Calculated properties

Task: estimate the r2SCAN result for NbAu3SeTe3 (space group R3m).
Answer: V/N 30.1 Å³ per atom

Q: What does HSE06 give for Y4SbP2Se (space group P2/m)?
A: The V/N is 24.6 Å³ per atom.

Task: estimate the PBEsol result for Ga2ZrLuLa (space group I-4m2).
Answer: V/N 23.9 Å³ per atom

Task: estimate the OFR2 result for Y4AsBiSb2 (space group Cmmm) (-3.6% equibiaxial strain in (001)).
Answer: V/N 26.7 Å³ per atom